Computed values

MgTi5As2O16 (Cmmm)
functional: r2SCAN
density ρ: 4.59 g cm⁻³
energy above the convex hull of competing phases: 45 meV atom⁻¹
cohesive energy: 5.86 eV per atom

RbBaIrH<sub>6</sub> (P4/nmm)
functional: r2SCAN
density ρ: 4.96 g cm⁻³
energy above the convex hull of competing phases: -46 meV atom⁻¹
cohesive energy: 3.29 eV per atom

Th3PbSb2 (P-3m1)
functional: PBEsol
density ρ: 10.01 g cm⁻³
DOS(E<sub>F</sub>): 0.68 per eV per atom

TiCrRu2As2 (R3m)
functional: r2SCAN
density ρ: 7.80 g cm⁻³
cohesive energy: 4.79 eV per atom

BaIn<sub>3</sub>Sn (I4mm)
functional: PBEsol
density ρ: 6.61 g cm⁻³
DOS(E<sub>F</sub>): 0.30 per eV per atom

Tl<sub>2</sub>MgSe<sub>2</sub> (P-4m2)
functional: r2SCAN+rVV10
density ρ: 7.02 g cm⁻³
energy above the convex hull of competing phases: 77 meV atom⁻¹
cohesive energy: 3.15 eV per atom

Na<sub>2</sub>HgSiS<sub>4</sub> (I-4)
functional: r2SCAN
density ρ: 3.44 g cm⁻³
energy above the convex hull of competing phases: 27 meV atom⁻¹
cohesive energy: 3.32 eV per atom

Rb<sub>2</sub>BrCl (P2<sub>1</sub>/m)
functional: r2SCAN+rVV10
density ρ: 3.47 g cm⁻³
cohesive energy: 3.22 eV per atom

cubic perovskite CsHgF<sub>3</sub>
functional: r2SCAN
density ρ: 6.72 g cm⁻³
energy above the convex hull of competing phases: -15 meV atom⁻¹
cohesive energy: 2.96 eV per atom

CaZn(SCN)<sub>4</sub> (I-4)
functional: r2SCAN
density ρ: 2.02 g cm⁻³
energy above the convex hull of competing phases: 282 meV atom⁻¹
cohesive energy: 4.86 eV per atom

Rb<sub>2</sub>AuAs (Cmcm)
functional: r2SCAN+rVV10
density ρ: 5.78 g cm⁻³
energy above the convex hull of competing phases: -52 meV atom⁻¹
cohesive energy: 2.72 eV per atom

MgMoB3 (Cmcm)
functional: r2SCAN
density ρ: 5.29 g cm⁻³
cohesive energy: 5.47 eV per atom
DOS(E<sub>F</sub>): 0.241 per eV per atom